Calculated properties

With LAK on r²SCAN geometries, we obtain for an In atom (bonded to 5 O; 3.93 Å from the defect) at interstitial H (charge -1; as H on metal; nearest metals Zn at 1.6 Å, Zn at 1.8 Å, In at 2.7 Å, In at 2.7 Å and Zn at 3.2 Å) in InGaZnO4 in the amorphous phase (remark: such values missed their lab check, which had only other elements; a learned potential made the glass; usually not the lowest form at this charge; includes a lasting rearrangement of the glass) a quadrupole coupling C_Q of ¹¹⁵In of -128 MHz.